{"formula": "bare (110)-oriented tungsten surface", "case": "surface W atom (bonded to 10 W, and to O of the adsorbate; 0.3 Å above the adsorbate-free surface's top heavy atom) beside intact adsorbed O2, adsorption density 0.88 nm⁻²", "xc": "r2SCAN ΔSCF on r2SCAN+rVV10 geometries", "remark": "its lab check passed, but had no case like this; at best metastable, as a reacted form is lower", "W 4f7/2 BE (vs. E_F, one-point calibration to experiment) [eV]": 31.56, "W 4f7/2 CLS relative to the substrate component [eV]": 0.17, "W 4f7/2 BE shift from the substrate line (initial-state part only) [eV]": 0.18, "W 4f7/2 XPS shift due to final-state effects, measured from the substrate's own peak [eV]": -0.01}
{"formula": "W(110)/a-Al2O3/W(110) stack with 6.2 extra O atoms per nm²", "case": "added W atom (bonded to 5 O at 1.88 to 2.53 Å and 1 W at 2.69 Å; 2.4 Å into the amorphous Al2O3 from the electrode's outer plane) at W on Al's site (2.4 Å into the amorphous Al2O3 from the electrode's outer plane) in a stack", "xc": "LAK ΔSCF on r2SCAN geometries", "remark": "atoms' shifts narrowly missed their lab check; one small model of the interface; the stack has a lower, rebuilt form; includes a wider rearrangement of the stack; a final state screened by an electron from the metal, up to 1 eV under the poorly screened one", "Fermi-level-referenced W 4f7/2 binding energy (calibrated with one measured line) [eV]": 32.63, "W 4f XPS chemical shift from the mean line of the electrode interior in the defect-free stack [eV]": 1.43}
{"formula": "bare Si0.5Ge0.5(100), with buckled dimers (p(2×2))", "case": "W atom (in F5W; bonded to 5 F, and to 2 Ge of the surface) of reacted WF6 (split into F5W (on Ge and Si) and F (on Si)), coverage 0.82 per nm²", "xc": "HSE06 ΔSCF on r2SCAN+rVV10 geometries", "remark": "its lab check passed, but had no case like this; one random arrangement of the alloy; its calibration, in a metal, may not carry over; other products may be lower; less sure, as electrons probably drifted into a level that the hole pulls down; less sure for a transition metal in a compound", "W 4f7/2 core ionization energy (relative to the vacuum level of the surface with no adsorbate, calibrated using one experimental peak) [eV]": 39.89}